Q: What does r2SCAN + SOC give for SrCa5P4 [C2/m]?
A: The magnitude of the valence-band spin splitting is 0.00 meV, the valence-band linear Rashba/Dresselhaus spin-splitting coefficient is 0.00 eV Å, the spin splitting of the conduction band is 0.00 meV and the conduction-band spin-splitting coefficient α is 0.00 eV Å.

Q: What does r2SCAN + SOC give for C$_2$H$_6$Zn [#14]?
A: The magnitude of the valence-band spin splitting is 0.00 meV, the valence-band linear Rashba/Dresselhaus spin-splitting coefficient is 0.00 eV Å, the spin splitting of the conduction band is 0.00 meV and the conduction-band spin-splitting coefficient α is 0.00 eV Å.